DFT results

PBE+D3(BJ) predicts that a 2D slab of TiSnS2Se2 in P2/m, No. 10 (thickness 1 layer) has a cleavage energy Ecl of 0.40 J m-2.
PBE+D3(BJ) gives a 2D slab of Hg2PBr in R3m, No. 160 (3-layer) a cleavage energy Ecl of 0.34 J m-2.
LDA (VWN) predicts that a 2D slab of rhombohedral graphite (carbon) in R-3m, No. 166 (3-layer) (remark: doubtful: it includes the strain energy of another functional's geometry) has a cleavage energy Ecl of 0.17 J m-2.
PET-OMat-S+D3(BJ) (machine-learned potential) gives a 2D slab of ordered Sn0.75Ge0.25Se2 in P-3m1, No. 164 (2-layer) a cleavage energy Ecl of 0.39 J m-2.
PBE+D3(BJ) gives a sheet of TiS2 in P-3m1 (2 layers) a cleavage energy Ecl of 0.55 J m-2.
PBE+D3(BJ) predicts that a sheet of Pb2Sn2S3Se3 in C2/m (1 layer) has a cleavage energy Ecl of 0.42 J m-2.
rev-vdW-DF2 predicts that a 2D slab of HfPtS4 in P2/m, No. 10 (thickness 1 layer) (remark: doubtful: the cell's symmetry or starting geometry may have kept it from a lower structure) has a cleavage energy Ecl of 0.34 J m-2.
PET-OMAD-S+D3(BJ) (machine-learned potential) gives a sheet of AuBr in P42/ncm (1 layer) a cleavage energy Ecl of 0.47 J m-2.
PBE+D3(BJ) predicts that a sheet of alpha-SnO in P4/nmm (3 layers) has a cleavage energy Ecl of 0.58 J m-2.
PBE+D3(BJ) gives a 2D slab of SnSSe in Pm, No. 6 (thickness 1 layer) a cleavage energy Ecl of 0.34 J m-2.
PET-OMAD-S+D3(BJ) (machine-learned potential) gives a sheet of W3S4Se2 in Cm (1 layer) a cleavage energy Ecl of 0.91 J m-2.
rev-vdW-DF2 predicts that a 2D slab of boron monoarsenide in P3m1, No. 156 (4-layer) has a cleavage energy Ecl of 0.34 J m-2.